r2SCAN gives Ca2MnZn3Ge4 (space group P-4m2) a 4p orbital population per Ge atom (occupied states) of 3.8 and a centre of gravity of the occupied Ge 4p states with respect to the Fermi energy of -3.04 eV. r2SCAN gives orthorhombic La$_2$NiB$_{10}$ (space group Pbam, no. 55) a 2p orbital population per B atom (occupied states) of 2.4 and a centre of gravity of the occupied B 2p states with respect to the Fermi energy of -4.79 eV. r2SCAN gives tetragonal MoFeNiPt (space group I$\bar{4}$m2, no. 119) a 5d orbital population per Pt atom (occupied states) of 8.8 and a centre of gravity of the occupied Pt 5d states with respect to the Fermi energy of -4.64 eV. r2SCAN gives rhombohedral La$_2$RuZn$_{16}$ (space group R3m, no. 160) a 5d orbital population per La atom (occupied states) of 3.2, a centre of gravity of the occupied La 5d states with respect to the Fermi energy of -2.04 eV, a 4f orbital population per La atom (occupied states) of 0.2, a centre of gravity of the occupied La 4f states with respect to the Fermi energy of -1.49 eV, a 4d orbital population per Ru atom (occupied states) of 8.0 and a centre of gravity of the occupied Ru 4d states with respect to the Fermi energy of -1.70 eV.